Calculated properties

[r²SCAN+U] AgCuFeCrO4 [P2/m, No. 10] (remark: the magnetic order is undecided): largest atomic moment = 3.94 μB, magnetisation = 0.25 T, lead of parallel spins over the best other order = -20 meV per magnetic atom
[DFT-r2SCAN] YFeIr [Imma]: largest atomic moment = 2.91 μB, magnetisation = 0.60 T, size of the spin polarisation at Fermi level = 30 %, lead of parallel spins over the best other order = 8 meV per magnetic atom
[DFT-r2SCAN] Mg3IrO6 [R-3] (remark: the magnetic order is undecided): largest atomic moment = 1.12 μB, magnetisation = 0.00 T
[r²SCAN+rVV10] NbCo2 [C2/m, No. 12]: largest atomic moment = 1.88 μB, magnetisation = 0.00 T, size of the spin polarisation at Fermi level = 0.00 %
[DFT-r2SCAN] Hf2Ni3Cu4Cd2Zn [P63mc] (remark: the magnetic order is undecided): largest atomic moment = 0.09 μB, magnetisation = 0.02 T, size of the spin polarisation at Fermi level = 2 %, lead of parallel spins over the best other order = 1 meV per magnetic atom
[r²SCAN+rVV10] Ta3Te5 [C2/m, No. 12] (remark: the magnetic order is undecided): largest atomic moment = 0.27 μB, magnetisation = 0.00 T, size of the spin polarisation at Fermi level = 0.00 %, lead of parallel spins over the best other order = -1 meV per magnetic atom
[DFT-r2SCAN] Fe2W2O9 [P21/m, No. 11]: largest atomic moment = 3.69 μB, magnetisation = 0.00 T, lead of parallel spins over the best other order = -83 meV per magnetic atom
[DFT-r2SCAN] HfVF6 [R-3, No. 148]: largest atomic moment = 2.26 μB, magnetisation = 0.00 T, lead of parallel spins over the best other order = -2 meV per magnetic atom
[DFT-r2SCAN] K3OsNb2O9 [P-3m1, No. 164]: largest atomic moment = 1.15 μB, magnetisation = 0.00 T, lead of parallel spins over the best other order = -182 meV per magnetic atom
[DFT-r2SCAN] YPdRuO5 [P21/c, No. 14]: largest atomic moment = 1.32 μB, magnetisation = 0.00 T, lead of parallel spins over the best other order = -93 meV per magnetic atom
[DFT-r2SCAN] Cu3ZrO4 [P1, No. 1]: largest atomic moment = 0.59 μB, magnetisation = 0.03 T, size of the spin polarisation at Fermi level = 95 %, lead of parallel spins over the best other order = -33 meV per magnetic atom
[r²SCAN+U] LiBa4MnWTeO12 [P-3m1, No. 164]: largest atomic moment = 4.23 μB, magnetisation = 0.00 T, lead of parallel spins over the best other order = -8 meV per magnetic atom
[r²SCAN+U] CuMoO2 [R-3m]: largest atomic moment = 1.77 μB, magnetisation = 0.00 T, lead of parallel spins over the best other order = -38 meV per magnetic atom
[DFT-r2SCAN] CrAgGe2 [Amm2, No. 38]: largest atomic moment = 3.36 μB, magnetisation = 0.01 T, size of the spin polarisation at Fermi level = 5 %
[r²SCAN+rVV10] Ti2RuO7 [Cm, No. 8] (remark: the magnetic order is undecided): largest atomic moment = 1.01 μB, magnetisation = 0.15 T, size of the spin polarisation at Fermi level = 64 %
[r²SCAN+U+rVV10] FeSn(SeO3)2 [P63/mmc, No. 194]: largest atomic moment = 3.51 μB, magnetisation = 0.00 T, lead of parallel spins over the best other order = -7 meV per magnetic atom
[DFT-r2SCAN] Sc2B [P-6m2]: largest atomic moment = 0.47 μB, magnetisation = 0.04 T, size of the spin polarisation at Fermi level = 3 %, lead of parallel spins over the best other order = -4 meV per magnetic atom
[r²SCAN+rVV10] ScMnInBi3 [P4/nmm, No. 129]: largest atomic moment = 4.05 μB, magnetisation = 0.00 T, size of the spin polarisation at Fermi level = 0.00 %, lead of parallel spins over the best other order = -126 meV per magnetic atom
[r²SCAN+U+rVV10] Cr2GeO5 [P-1, No. 2]: largest atomic moment = 2.42 μB, magnetisation = 0.00 T, lead of parallel spins over the best other order = -29 meV per magnetic atom
[DFT-r2SCAN] YCoHfN3 [Pmmn]: largest atomic moment = 1.88 μB, magnetisation = 0.00 T, lead of parallel spins over the best other order = -53 meV per magnetic atom
[DFT-r2SCAN] MnBe3AlB [R3m, No. 160]: largest atomic moment = 1.83 μB, magnetisation = 0.00 T, size of the spin polarisation at Fermi level = 0.00 %, lead of parallel spins over the best other order = -51.1 meV per magnetic atom
[r²SCAN+rVV10] MnRu2Se5 [Pmn21, No. 31]: largest atomic moment = 4.22 μB, magnetisation = 0.00 T, lead of parallel spins over the best other order = -149 meV per magnetic atom
[DFT-r2SCAN] Ti2Nb8Te3Se13 [P3m1] (remark: the magnetic order is undecided): largest atomic moment = 0.84 μB, magnetisation = 0.00 T, size of the spin polarisation at Fermi level = 0.00 %, lead of parallel spins over the best other order = -2 meV per magnetic atom
[DFT-r2SCAN] V2Ni2In [P4/mbm]: largest atomic moment = 1.32 μB, magnetisation = 0.00 T, size of the spin polarisation at Fermi level = 0.00 %, lead of parallel spins over the best other order = -52 meV per magnetic atom